Calculated properties

formula; symmetry; method; remark; result; lab value
W2Mn3Si; P63/mmc; r2SCAN; -; "elastic constant C11 490 GPa; elastic constant C12 150 GPa; elastic constant C13 125 GPa; elastic constant C33 497 GPa; elastic constant C44 133 GPa"; -
Mg3Al4; R-3m; r2SCAN; -; "Bader partial charge averaged over Mg sites 1.49 e; Bader partial charge averaged over Al sites -1.12 e"; -
C7H5NO5; P-1; r2SCAN; -; r²SCAN energy gap without spin-orbit interaction 2.67 eV; -
ordered In1.5Ga0.5Sn; Cmmm; r2SCAN; -; "electric field gradient Vzz at Ga 1.54 ×10²¹ V/m²; η of the EFG at Ga 0.50; Ga quadrupolar coupling magnitude 6.36 MHz; highest nuclear quadrupole resonance frequency of gallium 3.31 MHz; electric field gradient Vzz at Sn 5.78 ×10²¹ V/m²; η of the EFG at Sn 0.87"; -
C10H11CdNO8; P-1; r2SCAN+rVV10; -; "dE_g/dP -169 meV/GPa; calculated slope of Eg versus the natural logarithm of volume 3.99 eV; calculated hydrostatic deformation potential of the lowest direct gap (dE/d ln V) 3.92 eV; incompressibility K 23.6 GPa"; -
TiPd2Au; P4/mmm; r2SCAN; -; "titanium 3d density of states at the Fermi energy per eV per titanium atom 1.18; palladium 4d density of states at the Fermi energy per eV per palladium atom 0.16; gold 5d density of states at the Fermi energy per eV per gold atom 0.050"; -
Hf3Pt12Cu; P4/mmm; r2SCAN; -; "CIE L* 81; a* value 1; b* value 1; C* value in CIELAB color space 1"; -
Cs7Ni4F15; P21/c; r2SCAN+U; -; "E_above_hull 0.0 meV atom⁻¹; theoretical density 4.91 g cm⁻³"; -
CsTlTiI6; P312; r2SCAN+rVV10; -; "electric field gradient Vzz at Cs -0.22 ×10²¹ V/m²; η of the EFG at Cs 0.00; Cs quadrupolar coupling magnitude 0.018 MHz; highest nuclear quadrupole resonance frequency of cesium 0.004 MHz; electric field gradient Vzz at Tl 5.09 ×10²¹ V/m²; η of the EFG at Tl 0.00"; -
FePd4Au3; P4/mmm; r2SCAN; -; "iron 3d density of states at the Fermi energy per eV per iron atom 0.67; palladium 4d density of states at the Fermi energy per eV per palladium atom 0.43; gold 5d density of states at the Fermi energy per eV per gold atom 0.15"; -
NaAc(SO4)2; P-1; r2SCAN; -; E(VB) − E(VB−1) 0.01 eV; -
KTaTeO6; P-31c; r2SCAN shifted to the HSE06 gap; -; "ordinary refractive index at 589 nm 1.88; c-axis refractive index at 589 nm 1.74"; -
Ta2CP; P63/mmc; r2SCAN; -; average volume per atom 13.5 Å^3/atom; -
SnP4O12; C2/c; r2SCAN; -; "electron DOS effective mass 0.70 m_0; electron effective density of states (Nc) at 300 K 1.5e+19 cm⁻³; splitting between the lowest and second-lowest conduction bands 1.33 eV; hole effective mass 11 m_0; mdh* 12 m_0; effective valence band density of states (300 K) 1e+21 cm⁻³"; -
Mn4Au2CN; P-3m1; r2SCAN; -; "elastic constant C11 213 GPa; elastic constant C12 83.6 GPa; elastic constant C13 91.8 GPa; elastic constant C33 236 GPa; elastic constant C44 66.4 GPa; elastic constant C14 -3.6 GPa"; -
NbNi3Zn2; P4/mmm; r2SCAN; -; "real part of the dielectric function at 633 nm -8.3; imaginary dielectric function ε2(633 nm) 19"; -
Mg12IrIn6; R-3; r2SCAN; -; "Im ε_inter at ħω = 0.5 eV 171; Im ε_inter at ħω = 0.75 eV 111; Im ε_inter at ħω = 1 eV 79; Im ε_inter at ħω = 1.25 eV 55; Im ε_inter at ħω = 1.5 eV 37; Im ε_inter at ħω = 2 eV 22"; -
PtAg6Au; P4/mmm; r2SCAN; metallic, and in good metals electrons carry most of the heat; "B/G ratio 3.32; longitudinal speed of sound 3.72 km/s; transverse speed of sound 1.72 km/s; average sound speed v_avg 1.94 km/s; Debye temperature 225 K; minimum lattice thermal conductivity 0.60 W/(m·K)"; -
Rb2MnGeTe4; I-42m; r2SCAN+rVV10; -; magnitude of the Mn spin magnetic moment with spin-orbit coupling 4.41 μB; -
BaAgRhF6; P312; r2SCAN; -; "conduction-band effective mass parallel to the ab plane 6.1 m_0; electron effective mass along c 6.2 m_0"; -
Ca3Au2Zn4; C2/m; r2SCAN; -; calculated band gap with SOC 0.00 eV; -
ordered W0.75Mo0.25Te0.5Se0.5S; P3m1; r2SCAN+rVV10; -; "Im ε_inter at ħω = 0.5 eV 0.02; Im ε_inter at ħω = 0.75 eV 0.08; Im ε_inter at ħω = 1 eV 0.96; Im ε_inter at ħω = 1.25 eV 2.0; Im ε_inter at ħω = 1.5 eV 3.7; Im ε_inter at ħω = 2 eV 7.8"; -
La3PO3; C2/m; r2SCAN; -; E_form -3.10 eV per atom; -
Sc2Zn; Cmcm; r2SCAN; -; "Im ε_inter at ħω = 3 eV 10; Im ε_inter at ħω = 5 eV 6.3"; -
Rb3VO(CO3)(O2)2; Cm; r2SCAN; -; E_form -1.80 eV per atom; -
CuMgAuO4; Imma; r2SCAN with spin–orbit coupling; -; "SOC-induced valence-band spin splitting 0.00 meV; VB spin-splitting coefficient α 0.00 eV Å; conduction-band spin splitting 0.00 meV; spin-splitting strength α in the conduction band 0.00 eV Å"; -
Eu5Si3H; I422; r2SCAN; -; "logarithmic volume derivative of the magnetic moment 0.02; incompressibility K 42.8 GPa"; -
BiMg2O2(PO4); Cmcm; HSE06; -; "calculated direct gap Eg^dir 5.08 eV; calculated band gap with SOC 4.63 eV; calculated minimum direct band gap with spin-orbit coupling 4.63 eV"; -
ZrTa3N6; P21/m; r2SCAN; -; "electric field gradient Vzz at Zr 1.54 ×10²¹ V/m²; η of the EFG at Zr 0.00; Zr quadrupolar coupling magnitude 6.55 MHz; highest nuclear quadrupole resonance frequency of zirconium 1.96 MHz"; -
BaGe2; P4332; HSE06; -; "calculated direct gap Eg^dir 0.55 eV; calculated band gap with SOC 0.43 eV"; BaGe2 (orthorhombic, Pnma): band gap = 1.0 eV
C22H26O4; P-1; r2SCAN+rVV10; -; "shortest C–H distance 1.08 Å; shortest C–O distance 1.21 Å; C–C nearest-neighbor distance 1.35 Å"; -
CsK2V3F12; P-1; r2SCAN+U; -; "K quadrupolar coupling magnitude 1.25 MHz; highest nuclear quadrupole resonance frequency of potassium 0.663 MHz"; -